We ran UppASD on a fit to orders in HSE06 on Fe2AuGaTe4 [I-42m] and found that its Néel temperature used in the spin-dynamics simulation is 321 K and its line width Δν of the topmost magnon mode at 300 K is 3.8 THz.

We ran UppASD on a fit to orders in HSE06 on MnTiO3 [Pnma] and found that its Néel temperature used in the spin-dynamics simulation is 38 K.